First-principles data

HSE03 predicts that the lithium hydride(1 1 0) surface (Fm-3m) (12.6 Å thick) has a theoretical E_gap of 3.72 eV.
PBE gives K₂AlBZrO₆ (R3m) an ε(0) of 12.2.
PBE gives a neutral missing oxygen atom (v_O) in O3-ScNaO₂ (28-atom simulation cell, with respect to the elemental phases) (remark: doubtful: it includes the strain energy of another functional's geometry) a formation energy E_f of 6.89 eV.
PBEsol predicts that the (11-20) surface of B2NP (R3m) (7.2 Å film) has an electron affinity χ of 4.94 eV.